Simulation summary

Crystal; Theory; Result; expt.
interface of GaN with AlN on a (0001) AlN substrate; HSE06+SOC; "conduction-band edge of AlN above that of GaN 1.42 eV; calculated band gap of GaN 3.32 eV; calculated band gap of AlN 5.64 eV"; the interface of GaN with AlN: conduction band offset 2.1 eV (AlN's edge is the higher)
interface of Hg0.375Cd0.125Mg0.5Te with Cd0.3125Mg0.6875Te on a (110) CdTe substrate; HSE06+SOC; "conduction-band edge of Cd0.3125Mg0.6875Te above that of Hg0.375Cd0.125Mg0.5Te 0.669 eV; valence-band edge of Hg0.375Cd0.125Mg0.5Te above that of Cd0.3125Mg0.6875Te 0.317 eV; calculated band gap of Hg0.375Cd0.125Mg0.5Te 1.31 eV; calculated band gap of Cd0.3125Mg0.6875Te 2.29 eV"; -
interface of β-Ga2O3 with β-Al0.25In0.25Ga1.5O3 on a (010) β-Al0.5Ga1.5O3 substrate; a dielectric-dependent hybrid+SOC; "conduction-band edge of β-Al0.25In0.25Ga1.5O3 above that of β-Ga2O3 -0.0284 eV; calculated band gap of β-Ga2O3 5.16 eV; calculated band gap of β-Al0.25In0.25Ga1.5O3 5.06 eV"; -
interface of In0.125Al0.875P0.1875Sb0.8125 with Al0.8125Ga0.1875Sb on a (110) Al0.8125Ga0.1875Sb substrate; HSE06+SOC; "conduction-band edge of Al0.8125Ga0.1875Sb above that of In0.125Al0.875P0.1875Sb0.8125 0.172 eV; valence-band edge of In0.125Al0.875P0.1875Sb0.8125 above that of Al0.8125Ga0.1875Sb -0.120 eV; calculated band gap of In0.125Al0.875P0.1875Sb0.8125 1.39 eV; calculated band gap of Al0.8125Ga0.1875Sb 1.44 eV"; -
interface of GaP with AlP on a (001) GaP substrate; HSE06+SOC; "conduction-band edge of AlP above that of GaP -0.613 eV; valence-band edge of GaP above that of AlP 0.599 eV; calculated band gap of GaP 2.22 eV; calculated band gap of AlP 2.20 eV"; the interface of AlP with GaP (zincblende): valence band offset 0.55 eV (GaP's edge is the higher)
interface of Hg0.4375Cd0.5625Se0.8125Te0.1875 with ZnTe on a (001) GaSb substrate; HSE06+SOC; "conduction-band edge of ZnTe above that of Hg0.4375Cd0.5625Se0.8125Te0.1875 1.74 eV; valence-band edge of Hg0.4375Cd0.5625Se0.8125Te0.1875 above that of ZnTe -0.262 eV; calculated band gap of Hg0.4375Cd0.5625Se0.8125Te0.1875 0.483 eV; calculated band gap of ZnTe 1.96 eV"; -
interface of In0.8125Al0.1875As with InAs on a (001) In0.8125Al0.1875As substrate; HSE06+SOC; "conduction-band edge of InAs above that of In0.8125Al0.1875As -0.253 eV; valence-band edge of In0.8125Al0.1875As above that of InAs -0.152 eV; calculated band gap of In0.8125Al0.1875As 0.717 eV; calculated band gap of InAs 0.313 eV"; -
interface of GaAs0.5Sb0.5 with In0.0625Al0.9375As0.5625Sb0.4375 on a (001) InP substrate; HSE06+SOC; "conduction-band edge of In0.0625Al0.9375As0.5625Sb0.4375 above that of GaAs0.5Sb0.5 0.379 eV; valence-band edge of GaAs0.5Sb0.5 above that of In0.0625Al0.9375As0.5625Sb0.4375 0.413 eV; calculated band gap of GaAs0.5Sb0.5 0.741 eV; calculated band gap of In0.0625Al0.9375As0.5625Sb0.4375 1.53 eV"; -
interface of GaAs with In0.25Ga0.75As on a (001) In0.25Ga0.75As substrate; HSE06+SOC; "conduction-band edge of In0.25Ga0.75As above that of GaAs -0.206 eV; valence-band edge of GaAs above that of In0.25Ga0.75As 0.0618 eV; calculated band gap of GaAs 1.03 eV; calculated band gap of In0.25Ga0.75As 0.883 eV"; -
In0.5625Al0.4375As/InAs0.5625P0.4375 on InAs0.5625P0.4375(001); HSE06+SOC; "conduction-band edge of InAs0.5625P0.4375 above that of In0.5625Al0.4375As -0.375 eV; valence-band edge of In0.5625Al0.4375As above that of InAs0.5625P0.4375 0.00233 eV; calculated band gap of In0.5625Al0.4375As 1.11 eV; calculated band gap of InAs0.5625P0.4375 0.741 eV"; -
β-AlGaO3/β-Al0.5Ga1.5O3 on β-Al1.5Ga0.5O3(−201); a dielectric-dependent hybrid+SOC; "conduction-band edge of β-Al0.5Ga1.5O3 above that of β-AlGaO3 -0.534 eV; calculated band gap of β-AlGaO3 6.46 eV; calculated band gap of β-Al0.5Ga1.5O3 5.75 eV"; -
interface of In0.5Ga0.5P with In0.1875Al0.1875Ga0.625P on a (001) GaAs substrate; HSE06+SOC; "conduction-band edge of In0.1875Al0.1875Ga0.625P above that of In0.5Ga0.5P -0.0244 eV; valence-band edge of In0.5Ga0.5P above that of In0.1875Al0.1875Ga0.625P -0.00160 eV; calculated band gap of In0.5Ga0.5P 1.94 eV; calculated band gap of In0.1875Al0.1875Ga0.625P 1.91 eV"; -